Simulation summary

Within PBEsol (partly with r2SCAN force constants) + T-matrix and Boltzmann transport, Ga replacing C in 4H-SiC (4H, hexagonal carbon site, -1 charge state, electron-phonon scattering neglected, isotropic average) (remark: the same calculation in r2SCAN missed its lab check on dopants that give free carriers; the defect's scattering is probably a little low) is found to have a lattice thermal conductivity at 300 K (1e17 defects/cm³) of 421 W/(m K), a lattice thermal conductivity at 300 K (1e18 defects/cm³) of 394 W/(m K), a lattice thermal conductivity at 300 K (1e19 defects/cm³) of 302 W/(m K) and a lattice thermal conductivity at 300 K (1e20 defects/cm³) of 161 W/(m K).